r2SCAN+rVV10 on rev-vdW-DF2 geometries predicts that an ordered monolayer of the thiol C12H23F3S (R-SH → RS* + ½ H2, R = 12,12,12-trifluorododecyl) on clean copper (111) surface (3.04 × 10¹⁴ molecules/cm², 1 per cell) (remark: not checked against measurements) has a surface work function prior to functionalisation of 4.94 eV.